Mn3Fe4 (I4/mmm) / r2SCAN / E_form 0.06 eV atom⁻¹
CsUVCl6 (P312) / r2SCAN+U+rVV10 / E_form -2.01 eV atom⁻¹
CsCeSeF2 (Cmcm) / r2SCAN+rVV10 / E_form -3.12 eV atom⁻¹
HfP2O7 (hafnium pyrophosphate) (P-1) / r2SCAN / E_form -2.87 eV atom⁻¹
Sr2MgPt3Sb4 (P-4m2) / r2SCAN / E_form -0.85 eV atom⁻¹
Rh2CoSb (I4/mmm) / r2SCAN / E_form -0.24 eV atom⁻¹
Y5Bi4Sb (Immm) / r2SCAN+rVV10 / E_form -1.19 eV atom⁻¹
Zr2Pd2GaBi (I-42d) / r2SCAN / E_form -0.72 eV atom⁻¹
YCuGa3 (I4mm) / r2SCAN / E_form -0.54 eV atom⁻¹
CsRb2Ag2Cl7 (I4/mmm) / r2SCAN+rVV10 / E_form -1.53 eV atom⁻¹
DyCr2Si2 (I4/mmm) / r2SCAN / E_form -0.57 eV atom⁻¹
ordered SrAu2Sn1.5Ge0.5 (P-4m2) / r2SCAN / E_form -0.55 eV atom⁻¹
Ru2In2Ga (P4/mbm) / r2SCAN / E_form -0.19 eV atom⁻¹
UCrC2 (Pnma) / r2SCAN / E_form -0.21 eV atom⁻¹
FrFeMo2O8 (P-3) / r2SCAN+U / E_form -1.98 eV atom⁻¹
Li6Sn4O11 (P-1) / r2SCAN / E_form -1.99 eV atom⁻¹